First-principles data

GGA-PBEsol run on In3Al2N5 (Imm2) finished: average volume per atom = 13.3 Å³ per atom
DFT-LDA run on MgSrO2 (No. 129) finished: CBM effective mass = 0.53 m_0
r²SCAN run on alpha-IrV (No. 65) finished: distance from iridium to the furthest atom in its first coordination sphere = 2.915 Å
HSE run on Ga2LuN3 (No. 44), on the lattice of LuAl2N3 finished: calculated VBM–CBM gap = 3.12 eV
r2SCAN+D3(BJ) run on CuYS2 (No. 10) finished: CBM effective mass = 0.46 m_0
HSE run on Cd3Mg2S3Se2 (No. 160), +3% biaxial strain in the (0001) plane, other dimensions held finished: calculated VBM–CBM gap = 1.88 eV
HSE run on Pt2CuNi3 (No. 12) finished: calculated VBM–CBM gap = 0.00 eV
PET-OMAD-S (machine-learned potential) run on A15 NiV3 finished: average volume per atom = 12.2 Å³ per atom
r2SCAN+D3(BJ)-ATM run on K2NaAg3Sb2 (R-3m) finished: harmonic mean of the directional hole effective masses = 0.726 m_0
SevenNet-0 (machine-learned potential) run on Rh2W (No. 63) finished: Hill shear modulus = 59.52 GPa, VRH-averaged elastic modulus E = 167.5 GPa, Poisson's ratio (Voigt–Reuss–Hill average) = 0.407, longitudinal wave velocity of the polycrystalline aggregate = 5.087 km/s, isotropic aggregate VS = 2.014 km/s, Debye characteristic temperature from elastic data = 277.4 K
GGA-PBEsol run on Hf2BTe (No. 166) finished: orientation-averaged ρλ product = 15.41 10⁻¹⁶ Ω m², (ρλ)_ab = 10.88 10⁻¹⁶ Ω m², ρλ product along [001] = 92.74 10⁻¹⁶ Ω m², Poisson's ratio (Voigt–Reuss–Hill average) = 0.228, longitudinal wave velocity of the polycrystalline aggregate = 4.664 km/s, isotropic aggregate VS = 2.767 km/s
r²SCAN run on gallium niobate (No. 216), -0.75% uniaxial strain along [110] finished: E_strain = 0.236 meV atom⁻¹, uniaxial stress (tension positive) = -0.402 GPa